HfZrO₄ (P2₁/c) by r2SCAN meta-GGA => G 117 GPa, Young modulus 301 GPa
Sr₂Ga₂O₅ (P2₁/c) by r2SCAN meta-GGA => G 25 GPa, Young modulus 65 GPa
LiNiSn (P6₃/mmc) by r2SCAN+rVV10 => G 37 GPa, Young modulus 98 GPa
Sr4Ni3O10 (Pbca) by r2SCAN meta-GGA => G 56 GPa, Young modulus 144 GPa
PtReN2 (P63/mmc) by DFT (PBEsol) => G 171 GPa, Young modulus 440 GPa
MgCr₃N₄ (Cmmm) by r2SCAN meta-GGA => G 185 GPa, Young modulus 446 GPa
MnCoNiGe (P4/nmm) by r2SCAN meta-GGA => G 78 GPa, Young modulus 205 GPa
Ba9Ge3N10 (P63/m) by r2SCAN meta-GGA => G 21 GPa, Young modulus 56 GPa
K₂SnS₃ (P-1) by r2SCAN+rVV10 => G 9 GPa, Young modulus 24 GPa
NdNiBN (P4/nmm) by r2SCAN+rVV10 => G 93 GPa, Young modulus 238 GPa
PdSnS (Pca2₁) by r2SCAN+rVV10 => G 52 GPa, Young modulus 135 GPa
Li2SrLaMgScN4 (P21) by r2SCAN meta-GGA => G 56 GPa, Young modulus 138 GPa
CoNiGeAs (Pmn21) by r2SCAN+rVV10 => G 78 GPa, Young modulus 200 GPa
Tl₉GaTi₃O₁₂ (P1) by r2SCAN meta-GGA => G 13 GPa, Young modulus 31 GPa
Mg₂ZnBeTe₄ (Pmn2₁) by r2SCAN+rVV10 => G 19 GPa, Young modulus 50 GPa
MgHf2N3F (R-3m) by r2SCAN+rVV10 => G 82 GPa, Young modulus 212 GPa
NaAlS₂ (I-42d) by r2SCAN meta-GGA => G 14 GPa, Young modulus 38 GPa
HfPd2Ag2 (Cmcm) by DFT (PBEsol) => G 52 GPa, Young modulus 141 GPa
BaHgS2 (Pmc21) by r2SCAN meta-GGA => G 16 GPa, Young modulus 42 GPa
AlGeAsO₆ (P4₂nm) by r2SCAN meta-GGA => G 158 GPa, Young modulus 390 GPa
OsSiS (Pmn21) by r2SCAN+rVV10 => G 138 GPa, Young modulus 334 GPa
GeSb₄Te₄ (P-3m1) by r2SCAN+D4 => G 23 GPa, Young modulus 57 GPa
SnIrI₅ (P2₁) by r2SCAN meta-GGA => G 5 GPa, Young modulus 11 GPa
gamma-MoC (P-6m2) by r2SCAN meta-GGA => G 254 GPa, Young modulus 618 GPa